ordered ScGa4.5Al0.5 in P4/mmm was studied in DFT (r2SCAN), where its interband ε2 at 3 eV equals 14 and its interband ε2 at 5 eV equals 5.4.
Within DFT (r2SCAN), intermetallic Gd5Mg3 in P4/mmm is found to have an interband ε2 at 0.5 eV of 45, an interband ε2 at 0.75 eV of 32, an interband ε2 at 1 eV of 23, an interband ε2 at 1.25 eV of 24, an interband ε2 at 1.5 eV of 20 and an interband ε2 at 2 eV of 18.
Within DFT (r2SCAN), intermetallic Ag6AuZn2 in C2/m is found to have an interband ε2 at 3 eV of 3.6 and an interband ε2 at 5 eV of 3.7.
silver gold selenide (AgAuSe4) in P2_1/m was studied in r2SCAN+rVV10, where its interband ε2 at 3 eV equals 15 and its interband ε2 at 5 eV equals 6.7.
intermetallic SrPdPt2Ga2 in P-3m1 was studied in DFT (r2SCAN), where its interband ε2 at 0.5 eV equals 63, its interband ε2 at 0.75 eV equals 45, its interband ε2 at 1 eV equals 23, its interband ε2 at 1.25 eV equals 12, its interband ε2 at 1.5 eV equals 8.1 and its interband ε2 at 2 eV equals 9.7.
intermetallic Pd4Pt4Bi in I4/mmm was studied in DFT (r2SCAN), where its interband ε2 at 0.5 eV equals 115, its interband ε2 at 0.75 eV equals 81, its interband ε2 at 1 eV equals 57, its interband ε2 at 1.25 eV equals 46, its interband ε2 at 1.5 eV equals 38 and its interband ε2 at 2 eV equals 24.
intermetallic Ta3Mo in P4/nmm was studied in DFT (r2SCAN), where its interband ε2 at 3 eV equals 18 and its interband ε2 at 5 eV equals 16.
Sr5Pt2Au in I4/mcm was studied in DFT (r2SCAN), where its interband ε2 at 0.5 eV equals 48, its interband ε2 at 0.75 eV equals 28, its interband ε2 at 1 eV equals 23, its interband ε2 at 1.25 eV equals 21, its interband ε2 at 1.5 eV equals 17 and its interband ε2 at 2 eV equals 11.
Within DFT (r2SCAN), CaLaIn2 in I4/mmm is found to have an interband ε2 at 3 eV of 9.4 and an interband ε2 at 5 eV of 6.6.
intermetallic NbNiRhZn in I-4m2 was studied in DFT (r2SCAN), where its interband ε2 at 0.5 eV equals 70, its interband ε2 at 0.75 eV equals 45, its interband ε2 at 1 eV equals 39, its interband ε2 at 1.25 eV equals 31, its interband ε2 at 1.5 eV equals 30 and its interband ε2 at 2 eV equals 28.
TiFe6Al in P4/mmm was studied in DFT (r2SCAN), where its interband ε2 at 3 eV equals 16 and its interband ε2 at 5 eV equals 6.9.
Within DFT (r2SCAN), strontium platinum germanide (Sr2Pt3Ge) in R-3m is found to have an interband ε2 at 3 eV of 8.5 and an interband ε2 at 5 eV of 5.4.
intermetallic Y2Pd5Au in Pbam was studied in DFT (r2SCAN), where its interband ε2 at 3 eV equals 20 and its interband ε2 at 5 eV equals 9.8.
TiWB in Cmcm was studied in DFT (r2SCAN), where its interband ε2 at 0.5 eV equals 34, its interband ε2 at 0.75 eV equals 29, its interband ε2 at 1 eV equals 22, its interband ε2 at 1.25 eV equals 28, its interband ε2 at 1.5 eV equals 24 and its interband ε2 at 2 eV equals 24.
europium palladium silicide (Eu2PdSi3) in P6/mmm was studied in DFT (r2SCAN), where its interband ε2 at 3 eV equals 11 and its interband ε2 at 5 eV equals 7.2.
Within DFT (r2SCAN), HfTiRh in P4/mmm is found to have an interband ε2 at 0.5 eV of 80, an interband ε2 at 0.75 eV of 52, an interband ε2 at 1 eV of 33, an interband ε2 at 1.25 eV of 28, an interband ε2 at 1.5 eV of 28 and an interband ε2 at 2 eV of 29.
Mg5Sb4 in Cmce was studied in DFT (r2SCAN), where its interband ε2 at 0.5 eV equals 17, its interband ε2 at 0.75 eV equals 13, its interband ε2 at 1 eV equals 11, its interband ε2 at 1.25 eV equals 10, its interband ε2 at 1.5 eV equals 13 and its interband ε2 at 2 eV equals 18.
intermetallic Cu4Au in C2/m was studied in DFT (r2SCAN), where its interband ε2 at 0.5 eV equals 100, its interband ε2 at 0.75 eV equals 26, its interband ε2 at 1 eV equals 9.0, its interband ε2 at 1.25 eV equals 4.2, its interband ε2 at 1.5 eV equals 2.4 and its interband ε2 at 2 eV equals 8.3.
Within DFT (r2SCAN), intermetallic Mg2Ag5Al5 in Pmmm is found to have an interband ε2 at 0.5 eV of 88, an interband ε2 at 0.75 eV of 55, an interband ε2 at 1 eV of 40, an interband ε2 at 1.25 eV of 31, an interband ε2 at 1.5 eV of 31 and an interband ε2 at 2 eV of 25.
Within DFT (r2SCAN), intermetallic Sr2PdCu3Sn4 in P-4m2 is found to have an interband ε2 at 3 eV of 9.1 and an interband ε2 at 5 eV of 6.1.
MgPdPt6 in P4/mmm was studied in DFT (r2SCAN), where its interband ε2 at 0.5 eV equals 148, its interband ε2 at 0.75 eV equals 88, its interband ε2 at 1 eV equals 59, its interband ε2 at 1.25 eV equals 40, its interband ε2 at 1.5 eV equals 32 and its interband ε2 at 2 eV equals 21.
Within DFT (r2SCAN), intermetallic Cu2AgGa2 in Cmmm is found to have an interband ε2 at 0.5 eV of 48, an interband ε2 at 0.75 eV of 43, an interband ε2 at 1 eV of 34, an interband ε2 at 1.25 eV of 29, an interband ε2 at 1.5 eV of 24 and an interband ε2 at 2 eV of 17.
Within DFT (r2SCAN), barium cobalt ruthenium arsenide (BaCoRuAs2) in I-4m2 is found to have an interband ε2 at 0.5 eV of 17, an interband ε2 at 0.75 eV of 10, an interband ε2 at 1 eV of 18, an interband ε2 at 1.25 eV of 24, an interband ε2 at 1.5 eV of 21 and an interband ε2 at 2 eV of 14.
Within DFT (r2SCAN), intermetallic Sc4RuRh3 in I4/mmm is found to have an interband ε2 at 0.5 eV of 71, an interband ε2 at 0.75 eV of 58, an interband ε2 at 1 eV of 44, an interband ε2 at 1.25 eV of 27, an interband ε2 at 1.5 eV of 19 and an interband ε2 at 2 eV of 10.